r²SCAN+rVV10 predicts that vacancy-compensated Sc-doped HfO$_{2}$ in the antipolar Pbca structure, 6.25% Sc on cation sites, 1.56% V_O on O sites (epitaxially strained to the (111) plane of the polar phase at +1% biaxial strain, in its own lowest-energy orientation, single Hf$_{30}$Sc$_{2}$O$_{63}$ SQS) has a mean net Bader charge of Sc of 2.12 e, a mean net Bader charge of Hf of 2.73 e and a mean net Bader charge of O of -1.37 e. r²SCAN+rVV10 predicts that Sc-doped orthorhombic Pbcn Hf$_{0.75}$Zr$_{0.25}$O$_{2}$ with 6.25% of cation sites doped and charge-compensating O vacancies on 1.56% of O sites (cell and ions relaxed to zero stress, single Hf$_{23}$Zr$_{7}$Sc$_{2}$O$_{63}$ SQS cell) has a mean net Bader charge of Sc of 2.12 e, a mean net Bader charge of Hf of 2.73 e, a mean net Bader charge of Zr of 2.69 e and a mean net Bader charge of O of -1.36 e.